Calculated properties

DFT (r2SCAN) predicts that the PX-phase TiPbO3 (110) surface has a surface energy per unit area of 0.40 J/m^2.
hybrid DFT (HSE06) predicts that Mo4Lu2O15 [P2_1/c] has a net spin moment of 0.00 Bohr magnetons per atom.
DFT (r2SCAN) predicts that BiPd3 [Pmma] has an atomic volume of 17.3 Å^3/atom.
hybrid DFT (HSE06) gives HfSrGeO5 [C2/c] a calculated VBM–CBM gap of 5.47 eV.
DFT (r2SCAN) predicts that orthorhombic HfCaO3 [Pnma] has a mass density of 6.98 g cm⁻³, an energy above the lowest-energy combination of other phases of -38 meV atom⁻¹ and a cohesive energy of 7.05 eV per atom.
DFT (r2SCAN) predicts that Rh4La3Ge4 [Immm] has a mass density of 8.24 g cm⁻³, an energy above the lowest-energy combination of other phases of -17 meV atom⁻¹, a cohesive energy of 5.45 eV per atom and a DOS at the Fermi level of 0.48 per eV per atom. When Rh4La3Ge4 (Immm) is measured, the density is 8.32 g/cm³ (U3Ni4Si4 type).
r²SCANh predicts that Ag16LuB15Se32 [I-4] has an atomic volume of 19.6 Å^3/atom.
r²SCAN+rVV10 predicts that CuAsTe [C2/m] has an atomic volume of 24.6 Å^3/atom.
DFT (r2SCAN) predicts that the Co3Y (110) surface [Cmcm] has an electron work function of 3.18 eV.
DFT (r2SCAN) predicts that lakargiite (ZrCaO3) has a calculated Eg^dir of 4.58 eV.
DFT (r2SCAN) gives V24Al7BO72 [P-1] a formation energy of -2.59 eV per atom.
r²SCAN+U predicts that Al2V4O9 [C2/c] (remark: the magnetic order is undecided) has a net spin moment of 0.00 Bohr magnetons per atom.